Computed values

Sn$_{3}$GeSi$_{2}$N$_{8}$ (Pm), +2.4% biaxial strain in the (001) plane by HSE06@PBE => theoretical VBM–CBM gap 2.4 eV
BAlP2 (P-4m2), +1.5% shear strain between [110] and [001] by GGA-PBE => theoretical lowest direct band-gap energy E$_{dir}$ 0.743 eV